DFT results

hybrid DFT (HSE06) run on polar orthorhombic ZrO2 (space group 29) with a cation-site Ce fraction of 25%, stress-free, one Zr24Ce8O64 SQS, monodomain, 1 = long axis, 3 = polarization direction with fluorite as the nonpolar reference (remark: not checked against measurements; the polar phase is strongly distorted; functionals disagree widely) finished: piezoelectric constant d33 = -0.4 pm/V, piezoelectric constant d33,f of a clamped film (along c) = -1.43 pm/V
scalar-relativistic r²SCAN run on an isolated pair of neutral B and Co atoms, lowest electronic state found, relative to the separate atoms (remark: not checked against measurements; r2SCAN's free Co atom has a configuration that isn't the lowest in CCSD(T)) finished: interaction energy (0.6 Å apart) = 158.7 eV, interaction energy (0.7 Å apart) = 85.30 eV, interaction energy (0.8 Å apart) = 45.89 eV, interaction energy (0.9 Å apart) = 24.60 eV, interaction energy (1 Å apart) = 12.79 eV, interaction energy (1.1 Å apart) = 6.000 eV
r²SCAN+rVV10 run on wurtzite Al0.75Sc0.25N with Zn on 2.08% of the cation sites and O on 2.08% of the anion sites, stress-free, one quasi-random Al35Sc12ZnN47O cell, single domain (remark: not checked against measurements) finished: piezoelectric constant e33 = 2.24 C/m², piezoelectric constant e31 = -0.72 C/m², piezoelectric constant e15 = -0.29 C/m², piezoelectric constant e31,f of a clamped film = -1.89 C/m²
r²SCAN+rVV10 run on t-HfO2:Mg (P42/nmc) with 6.25% Mg on the cation sublattice and 3.12% charge-compensating V_O on the O sublattice, fully relaxed Hf30Mg2O62 supercell, one special quasi-random structure (remark: this method missed its lab check; the tetragonal cell is distorted, and is tetragonal only on average) finished: energy relative to the polar Pca21 phase = 15.0 meV per formula unit
hybrid DFT (HSE06) run on wurtzite GaN with Lu on 4.17% of the cation sites, stress-free, one quasi-random Ga46Lu2N48 cell (remark: not checked against measurements) finished: longitudinal sound speed along c at open circuit = 7.74 km/s
rev-vdW-DF2//r²SCAN+rVV10 run on Si0.5Ge0.5(100)-2×1 capped with one Cl per dimer atom, etch step (*Si)2(*SiCl)GeCl + H(g) → (*Si)2GeHCl + *SiCl• (H• breaking the Ge-Si dimer bond, from the Ge side), initial first coordination shell of one Ge: Cl at 2.16 Å and Si at 2.40, 2.41, 2.46 Å, in-plane cell area 1.22 nm² (remark: not checked against measurements; one random arrangement of the alloy; other bonds change too) finished: reaction energy (from the separated reactants to the product) = -1.58 eV
vdW-DF2 run on Ir(111) with adsorbed CH3F and no other surface species or termination layer, not dissociated, surface concentration 0.98E14 cm-2 (remark: the same calculation in r2SCAN+rVV10 missed its lab check) finished: adsorption energy (negative if bound) = -0.23 eV
DFT (r2SCAN) run on substitutional silicon (Si_Ga) with additional hydrogen near the a-Al2O3/a-InGaZnO4 heterointerface, within non-crystalline InGaZnO4, 2.1 Å from interface no. 1 (remark: one site in one model; includes a wider rearrangement of the stack; not checked against measurements) finished: binding energy (positive if bound) relative to interstitial H 4.7 Å into the amorphous InGaZnO4 (Fermi level at the VBM of amorphous InGaZnO4) = 0.24 eV, binding energy (positive if bound) relative to interstitial H 4.7 Å into the amorphous InGaZnO4 (Fermi level at mid-gap of amorphous InGaZnO4) = 0.24 eV, binding energy (positive if bound) relative to interstitial H 4.7 Å into the amorphous InGaZnO4 (Fermi level at the CBM of amorphous InGaZnO4) = 0.24 eV